| compound | method | remark | result |
|---|---|---|---|
| the gas-phase protolysis HfI4 + N2H4 → Hf(NH2NH)I3 + HI | transition-state theory with Eckart tunneling on ωB97M-V//ωB97X-D3(BJ) | this method missed its lab check on rates | log10 of the reaction probability per collision (100 °C, high-pressure limit) -3.6; log10 of the reaction probability per collision (200 °C, high-pressure limit) -3.8; log10 of the reaction probability per collision (300 °C, high-pressure limit) -3.9; log10 of the reaction probability per collision (400 °C, high-pressure limit) -3.9 |
| gas-phase dissociative electron attachment e⁻ + Zn(NHMe) → Zn + NHMe⁻ | PBE0-D3(BJ)//ωB97X-D3(BJ) | not checked against measurements | thermochemical threshold energy at 0 K 0.38 eV |